HSE06 hybrid DFT gives Ta2AsP (Pmc2_1) (keeping the Mo2AsP lattice) a density of states within about 0.2 eV of the Fermi level of 0.194 states/eV per atom.

EAM (force field) gives TaAu5 (C2/m) (12 GPa) (remark: doubtful: it relaxed to a cell whose proportions differ from the given one's by over 8%; without LO-TO splitting) a highest zone-center phonon of 150 cm-1.

r2SCAN meta-GGA predicts that LaPtZn (P63/mmc) has a volume of 22.4 Å³/atom.

HSE06 hybrid DFT predicts that Ca3HfZr2Bi6 (C2/m) has a density of states within about 0.4 eV of the Fermi level of 0.200 states/eV per atom and an energy of mixing from CaZrBi2 and CaHfBi2 in the R-3m structure of 0.109 meV/atom.

r2SCAN meta-GGA gives Ba2LuFeO6 (Fm-3m) (remark: not the ground state) a formation energy of -2.74 eV/atom.

PET-OMat-S+D3(BJ) (machine-learned potential) predicts that CdHg3Zn4S8 (P3m1) has a lowest optical phonon at the zone centre (negative if imaginary) of 17.50 cm⁻¹, a mean lattice thermal conductivity at 300 K of 1.128 W/(m K), a lattice thermal conductivity across the c axis at 300 K of 1.463 W/(m K), a lattice thermal conductivity along the c axis at 300 K of 0.457 W/(m K) and a mean lattice thermal conductivity at 300 K with a single isotope of each element of 1.149 W/(m K).

DFT (PBEsol) predicts that titanium monoxide (P-62m) (biaxially strained by +4.5% in the (0001) plane, cell otherwise fixed) has a lowest optical phonon at the zone centre (negative if imaginary) of 237.4 cm⁻¹.

DFT (PBEsol) predicts that Ti2Pt2GeSi (P-4m2) (-1.2% (001) biaxial strain) has a theoretical smallest direct gap of 0.850 eV.

DFT (PBEsol) predicts that ScZrAl (P4/nmm) has a bulk modulus of 87 GPa.

PET-OMAD-S (machine-learned potential) gives cesium iodate (R3m) a lowest optical phonon at the zone centre (negative if imaginary) of 79.05 cm⁻¹.

r2SCAN meta-GGA predicts that RbLiZnF6 (P312) has a volume of 15.4 Å³/atom.

SCAN predicts that Cu2SnTe3 (Imm2) (4.5 GPa) has a density of states within about 0.2 eV of the Fermi level of 0.082 states/eV per atom.

PET-OMat-S (machine-learned potential) predicts that SrCaBr2 (R-3m) (ε_[1-100] = +1.5%, uniaxial) has a volume of 43.2 Å³/atom.

r2SCAN meta-GGA predicts that Ta2Si (P4/nmm) (remark: doubtful) has a Drude plasma energy (along c) of 3.787 eV and a resistivity times mean free path, ρλ (along c) of 17.59 10⁻¹⁶ Ω m².

HSE06 hybrid DFT gives Pb2Sn2Se3Te (Cm) a theoretical band gap of 0.45 eV.

DFT (PBEsol) gives LaAl2B2 (P-3m1) a resistivity at 300 K of 19.9 μΩ cm.